First-principles data

| formula | space group | case | theory | remark | result |
|---|---|---|---|---|---|
| tetragonal Pt6ZnAl | P4/mmm, #123 | (112) slab | DFT-r2SCAN | on (112), O next to Al, H to Pt | activation barrier E_a for H2O(ads) dissociation calculated with the r2SCAN functional 0.49 eV; r2SCAN transition-state energy for H2O dissociation -0.08 eV; H2O dissociated-state energy with the fragments next to each other (r2SCAN meta-GGA) -0.79 eV |
| tetragonal WIr | P4/mmm, #123 | (101) slab | DFT-r2SCAN | on (101), O next to W, H to Ir and W | activation barrier E_a for H2O(ads) dissociation calculated with the r2SCAN functional 0.45 eV; H2O dissociated-state energy with the fragments next to each other (r2SCAN meta-GGA) -1.47 eV; r2SCAN transition-state energy for H2O dissociation -0.27 eV |
| orthorhombic Ti4ZnN2 | Cmcm, #63 | (130) slab | DFT-r2SCAN | on (130), next to Ti | activation barrier E_a for H2O(ads) dissociation calculated with the r2SCAN functional 0.33 eV; H2O dissociated-state energy with the fragments next to each other (r2SCAN meta-GGA) -2.54 eV; r2SCAN transition-state energy for H2O dissociation -0.56 eV |
| rhombohedral Ti3Au2C2 | R-3m, #166 | (0001) slab | DFT-r2SCAN | on the second side of (0001), next to Au | activation barrier E_a for H2O(ads) dissociation calculated with the r2SCAN functional 1.69 eV; r2SCAN H2O(g) dissociative chemisorption barrier 1.44 eV; r2SCAN transition-state energy for H2O dissociation 1.44 eV |
| trigonal Zr13Hg6N8 | P-3m1, #164 | (0001) slab | DFT-r2SCAN | on (0001), nearest to Hg | activation barrier E_a for H2O(ads) dissociation calculated with the r2SCAN functional 1.37 eV; r2SCAN H2O(g) dissociative chemisorption barrier 1.10 eV; r2SCAN transition-state energy for H2O dissociation 1.10 eV |
| triclinic Pb2MgZn7Sn2O8 | P1, #1 | (001) slab | DFT-r2SCAN | on the ZnO side of (001), O next to Zn, H to O and Zn | activation barrier E_a for H2O(ads) dissociation calculated with the r2SCAN functional 0.23 eV; r2SCAN transition-state energy for H2O dissociation -0.39 eV |
| TaVBC | Cmcm | (010) surface | DFT-r2SCAN | on (010), O next to Ta, H to C and Ta | activation barrier E_a for H2O(ads) dissociation calculated with the r2SCAN functional 0.58 eV; r2SCAN transition-state energy for H2O dissociation -0.16 eV |
| rhombohedral Bi4SeS2 | R-3m, #166 | (0001) slab | DFT-r2SCAN | on the S side of (0001), O next to Bi, H to S | activation barrier E_a for H2O(ads) dissociation calculated with the r2SCAN functional 1.02 eV; r2SCAN H2O(g) dissociative chemisorption barrier 0.81 eV; H2O dissociated-state energy with the fragments next to each other (r2SCAN meta-GGA) 0.70 eV; r2SCAN transition-state energy for H2O dissociation 0.81 eV |
| hexagonal Ta2NbC2S | P63/mmc, #194 | (0001) slab | DFT-r2SCAN | on (0001), next to Ta | activation barrier E_a for H2O(ads) dissociation calculated with the r2SCAN functional 0.91 eV; r2SCAN transition-state energy for H2O dissociation -0.57 eV; H2O dissociated-state energy with the fragments next to each other (r2SCAN meta-GGA) -1.83 eV |
| tetragonal Ta4MoC5 | I4/m, #87 | (310) slab | DFT-r2SCAN | on (310), O next to Ta, H to C and Ta | activation barrier E_a for H2O(ads) dissociation calculated with the r2SCAN functional 0.21 eV; r2SCAN transition-state energy for H2O dissociation -0.44 eV |
| cubic CaNi7Pt56 | Fm-3m, #225 | (111) slab | DFT-r2SCAN | on the CaNi3Pt12 side of (111), O next to Ca, H to Pt | activation barrier E_a for H2O(ads) dissociation calculated with the r2SCAN functional 0.72 eV; r2SCAN transition-state energy for H2O dissociation -0.17 eV |
| trigonal Hf8In4N5 | P-3m1, #164 | (0001) slab | DFT-r2SCAN | on (0001), next to In | activation barrier E_a for H2O(ads) dissociation calculated with the r2SCAN functional 0.88 eV; r2SCAN H2O(g) dissociative chemisorption barrier 0.55 eV; H2O dissociated-state energy with the fragments next to each other (r2SCAN meta-GGA) -0.24 eV; r2SCAN transition-state energy for H2O dissociation 0.55 eV |
| hexagonal LaNi6Ge4 | P-6m2, #187 | (20-21) slab | DFT-r2SCAN | on the NiGe side of (20−21), next to La and Ni | activation barrier E_a for H2O(ads) dissociation calculated with the r2SCAN functional 0.42 eV; H2O dissociated-state energy with the fragments next to each other (r2SCAN meta-GGA) -2.20 eV; r2SCAN transition-state energy for H2O dissociation -0.45 eV |
| trigonal Co3RuPd2 | P-3m1, #164 | (0001) slab | DFT-r2SCAN | on the first side of (0001), next to Pd | activation barrier E_a for H2O(ads) dissociation calculated with the r2SCAN functional 1.48 eV; r2SCAN H2O(g) dissociative chemisorption barrier 0.99 eV; H2O dissociated-state energy with the fragments next to each other (r2SCAN meta-GGA) 0.53 eV; r2SCAN transition-state energy for H2O dissociation 0.99 eV |
| cubic Li2RhBi | F-43m, #216 | (110) slab | DFT-r2SCAN | on (110), O next to Li, H to Li and Rh | activation barrier E_a for H2O(ads) dissociation calculated with the r2SCAN functional 0.92 eV; r2SCAN transition-state energy for H2O dissociation -0.08 eV |
| monoclinic Ni3Cu2 | C2/m, #12 | (100) slab | DFT-r2SCAN | on the NiCu side of (100), next to Ni | activation barrier E_a for H2O(ads) dissociation calculated with the r2SCAN functional 0.55 eV; r2SCAN transition-state energy for H2O dissociation -0.02 eV; H2O dissociated-state energy with the fragments next to each other (r2SCAN meta-GGA) -1.05 eV |